{"compound": "monoclinic ZrO2", "system": "point defect Pb_{Zr}, total magnetic moment 1 μB for q = +1 and 0 μB for q = 0", "method": "HSE06", "remark": "such energies were too low in their lab check", "vertical emission energy if radiative (electron capture at charge +1) [eV]": 3.47}
{"compound": "diamond cubic Si", "space_group": "#227", "system": "(Cr_{i} + B_{Si}) complex, total magnetic moment 4 μB for q = +1 and 5 μB for q = 0", "method": "DD-r2SCAN", "remark": "such values missed their lab check", "vertical emission energy if radiative (electron capture at charge +1) [eV]": 1.04, "vertical photoionization energy (electron release from charge 0) [eV]": 1.10, "vertical photoionization energy (hole release from charge +1) [eV]": 0.11}
{"compound": "4H-SiC", "system": "pair made of a vanadium substitutional on Si and a Cl substitutional on C, on the quasi-cubic site of C and the quasi-cubic site of Si, net spin 3 μB at charge +1 and 2 μB at charge 0", "method": "r²SCAN", "remark": "the spin is unsure; such energies were too low in their lab check", "vertical emission energy if radiative (electron capture at charge +1) [eV]": 0.11, "vertical photoionization energy (electron release from charge 0) [eV]": 0.74, "vertical emission energy if radiative (hole capture at charge 0) [eV]": 1.86, "vertical photoionization energy (hole release from charge +1) [eV]": 2.49}
{"compound": "wurtzite GaN", "system": "(N_{i} + Ge_{Ga}) complex, total magnetic moment 2 μB for q = +2 and 1 μB for q = +1", "method": "r²SCAN", "remark": "the pair isn't bound at some charges; such energies were too low in their lab check", "vertical emission energy if radiative (electron capture at charge +2) [eV]": 0.92, "vertical photoionization energy (hole release from charge +2) [eV]": 1.44}